orthorhombic Zn2TaN3 (Cmc2_1), temperature: 900, carriers: electrons, doping: 19 by DFT (r2SCAN) → mobility of electrons at 900 K by AMSET along the second-best axis 4 cm²/(V s), share of polar phonons in the pure crystal's scattering of electrons at 900 K 98 %, rate at which polar phonons scatter electrons in the pure crystal at 900 K 276.0 per ps, mobility with 10¹⁹ electrons per cm³ at 900 K by AMSET 6 cm²/(V s), conductivity with 10¹⁹ electrons per cm³ at 900 K by AMSET 9 S/cm, peak power factor with electrons at 900 K by AMSET along the best axis 17.2 μW/(cm K²)
sulvanite-type copper vanadium telluride (P-43m), temperature: 900, carriers: electrons, doping: 19 by DFT (r2SCAN) → mobility of electrons at 900 K by AMSET along the second-best axis 5 cm²/(V s), share of polar phonons in the pure crystal's scattering of electrons at 900 K 82 %, rate at which polar phonons scatter electrons in the pure crystal at 900 K 78.7 per ps, mobility with 10¹⁹ electrons per cm³ at 900 K by AMSET 4 cm²/(V s), conductivity with 10¹⁹ electrons per cm³ at 900 K by AMSET 7 S/cm, peak power factor with electrons at 900 K by AMSET along the best axis 30.9 μW/(cm K²)